First-principles data

ZrPtSiGe [Pmm2, orthorhombic] by MACE-MPA-0 (machine-learned potential) -> compression modulus 125 GPa
Zn2SSe [P3m1], (11-20) surface, 5.9 Å film by DFT-PBE -> γ_surf 0.33 J/m2